{"formula": "short-circuited metal-ferroelectric-metal capacitor with (001)-oriented Pca21 ZrO2 and IrAl(110) electrodes", "case": "8-cation-layer monodomain film, abrupt interfaces, CsCl-type IrAl electrodes strained to match, cubic fluorite as the polarization reference", "xc": "TASK on r²SCAN+rVV10 geometries", "remark": "the same calculation in r2SCAN+rVV10 missed its lab check; includes any change in the interface's bonding", "n-type Schottky barrier for P away from the electrode relative to P toward it [eV]": -0.41}
{"formula": "wurtzite Al0.67Sc0.33N(0001) capacitor with short-circuited Pt(111) electrodes", "case": "8 cation planes thick, ordered alloy with zigzag chains of the rarer cation, fcc Pt strained to fit the film, abrupt single-domain model, with Ga in place of all the outermost cations at its top interface, at the bottom electrode", "xc": "RPBE on r²SCAN+rVV10 geometries", "remark": "the same calculation in r2SCAN+rVV10 missed its lab check; includes any change in the interface's bonding", "n-type Schottky barrier for P away from the electrode relative to P toward it [eV]": -0.40}
{"formula": "shorted metal-ferroelectric-metal structure of Pca2_1 ZrO2(001) with Ti-terminated TiN(111) as top and bottom electrodes", "case": "tFE = 10 cation layers, B1-TiN strained to the FE lattice, abrupt monodomain model, P vs. cubic fluorite", "xc": "spin-polarized r²SCAN+rVV10 on geometries relaxed without spin", "remark": "the same calculation in r2SCAN+rVV10 missed its lab check; a band edge is near the Fermi level in r2SCAN+rVV10, so carriers may spill into the film; electrons in the film probably pin an interface's barrier; includes any change in the interface's bonding", "n-type Schottky barrier for P away from the electrode relative to P toward it [eV]": 0.66}